Mn₇Ni intermetallic (space group No. 47)
functional: DFT-PBEsol
remark: doubtful
mass density: 8.728 g/cm3
average nearest-neighbor distance ⟨dNN⟩: 2.449 Å
a: 2.472 Å
unit-cell edge length b: 4.941 Å
lattice parameter c: 6.906 Å
⟨d⟩ from the Mn site to its 8 NNs: 2.454 Å

Sn3GeTe4 (space group Pmmm)
functional: DFT-PBEsol
mass density: 6.592 g/cm3
average nearest-neighbor distance ⟨dNN⟩: 3.055 Å

InLaS₂ (indium lanthanum sulfide) (space group No. 166)
functional: DFT-r2SCAN
mass density: 4.788 g/cm3
average nearest-neighbor distance ⟨dNN⟩: 2.695 Å
a: 3.866 Å
lattice parameter c: 25.55 Å
⟨d⟩ from the La site to its 2 NNs: 2.828 Å

HfWCSi (space group No. 160)
functional: DFT-r2SCAN
mass density: 11.74 g/cm3
average nearest-neighbor distance ⟨dNN⟩: 2.290 Å
a: 3.243 Å
lattice parameter c: 18.75 Å
⟨d⟩ from the Hf site to its 3 NNs: 2.245 Å